DFT results

1. zinc-blende BP (space group F-43m), Co on B's site: hybrid DFT (HSE06) nearest-neighbor Co-P distance (charge state +1) 2.13 angstrom, displacement of Co from the lattice site in charge state +1 0.02 angstrom, nearest-neighbor Co-P distance (charge state 0) 2.11 angstrom, displacement of Co from the lattice site in charge state 0 0.01 angstrom, nearest-neighbor Co-P distance (charge state -1) 2.11 angstrom, displacement of Co from the lattice site in charge state -1 0.02 angstrom